First-principles data

With PBEsol, we obtain for neutral antisite Cu on the As sublattice (CuAs) in potassium copper arsenide (K3Cu3As2) (space group No. 166) (32-atom supercell) a calculated widest band gap in the vicinity of the Fermi level of 0.403 eV and a calculated energy gap between occupied and unoccupied states of 0.403 eV.

Calculations on Ba2Au5SbAs2 (space group No. 115) with MS0 (remark: doubtful: it includes the strain energy of another functional's geometry) yield a heat of formation of -0.51 eV atom⁻¹.

Calculations on yttrium indium carbide (Y6In2C) (space group No. 225) with r²SCAN yield an electronic DOS in a window of about ±0.2 eV centered on the Fermi energy of 0.746 states/eV per atom.

Calculations on a Cl-for-S substitution (ClS) (site 6 of 6) in Mo3ReS6Te2 (space group No. 1) (1/12 substitution) with vdW-DF-cx (remark: doubtful: it includes the strain energy of another functional's geometry) yield a substitution energy E_sub of 0.71 eV.

With PBE0, we obtain for Hf substituting for V in CuMnVO4 (space group Cmcm) (1 in 4) (remark: not the ground state) a calculated widest band gap in the vicinity of the Fermi level of 1.556 eV, a calculated energy gap between occupied and unoccupied states of 1.001 eV, a total spin magnetic moment of the cell of 19 μB and a largest atomic spin magnetic moment of 4.527 μB.

Calculations on a Ga-for-In substitution (GaIn) in In2AsBi (space group No. 122) (1/16 substitution) with r²SCAN yield a unit-cell parameter a of 6.488 Å, a unit cell dimension c of 12.48 Å, an average distance from the dopant site to its 4 nearest neighbors of 2.646 Å and a per-atom volume change ΔV/V0 of -1.228 %.

Calculations on a Ge-for-Pt substitution (GePt) in Pt2CuAl intermetallic (space group No. 123) (1/16 substitution) with HSE06 yield a substitution energy E_sub of 2.12 eV.

Calculations on a neutral vacancy on the Y sublattice (VY) (next to 2 As, 1 Bi and 3 Sb) in Y6As2Sb3Bi (space group No. 2) (36-atom supercell) with r²SCAN yield an average nearest-neighbor outward relaxation at the defect site of -0.008 Å and a max. displacement of host atoms of 0.170 Å.